First-principles data

bilayer with PtTe<sub>2</sub> on top of PtSeTe by r²SCAN+rVV10 with HSE06 band edges → E<sub>c</sub>(top layer) - E<sub>c</sub>(bottom layer) -0.194 eV